We ran DFT-r2SCAN on a Ga atom (bonded to 4 O; 2.72 Å from the defect) at an O vacancy (charge +2; the missing O was bonded to 1 In and 2 Ga; nearest metals Ga at 2.2 Å, In at 2.5 Å, Ga at 2.7 Å, Ga at 3.2 Å and In at 3.7 Å) in amorphous phase of InGaZnO₄ (3 K/ps quench) (remark: not checked against measurements; a learned potential made the glass; includes a lasting rearrangement of the glass; without the cell's charged background, about 0.2 eV higher per unit of positive charge; with the core hole its sign may differ) and found that its Ga 1s XPS binding energy shift (initial-state approximation) referenced to the mean of all Ga sites in the defect-free film is 0.29 eV and its initial-state ΔBE(Ga 1s) vs. the same atom without the defect is 0.34 eV.